Within DFT-PBEsol, InSeSmTe (R3m, No. 160) is found to have a ΔE_f of -1.03 eV/atom. AlGaHf2Rh2 (P-6m2, No. 187) was studied in DFT-PBEsol, where its ΔE_f equals -0.76 eV/atom. CuNi3Pt6Ru6 (Fmm2, No. 42) was studied in BEEF-vdW (remark: doubtful: it includes the strain energy of another functional's geometry), where its ΔE_f equals 0.11 eV/atom. Within MACE-MPA-0 (machine-learned potential), PdZn8 (I4/mmm) is found to have a ΔE_f of -0.15 eV/atom. Within DFT (LDA), Pb3S2Te (C2/c, No. 15) (remark: doubtful: it includes the strain energy of another functional's geometry) is found to have a ΔE_f of -0.47 eV/atom. InPdPrPt (P6_3mc, No. 186) was studied in MS-PBEl (remark: doubtful: it includes the strain energy of another functional's geometry), where its ΔE_f equals -0.93 eV/atom. Pb2ZrSnO6 (Pm) was studied in DFT (LDA) (remark: doubtful: it includes the strain energy of another functional's geometry), where its ΔE_f equals -2.26 eV/atom. Cs4Mg2SiSn (Amm2, No. 38) was studied in WC, where its ΔE_f equals -0.08 eV/atom. Within MS-PBEl, LaMn2Sn2 (I4/mmm, No. 139) (remark: not the ground state; doubtful: it includes the strain energy of another functional's geometry) is found to have a ΔE_f of -0.38 eV/atom. Within r²SCAN+D3(BJ), MoSeTe (C2/m, No. 12) is found to have a ΔE_f of -0.50 eV/atom. CdMnSn (P4/nmm, No. 129) was studied in DFT-PBEsol (remark: not the ground state), where its ΔE_f equals 0.13 eV/atom. Pb2CdSnTe4 (Imma) (Imma order with 46% unlike pairs) was studied in BEEF-vdW (remark: doubtful: it includes the strain energy of another functional's geometry), where its ΔE_f equals -0.34 eV/atom.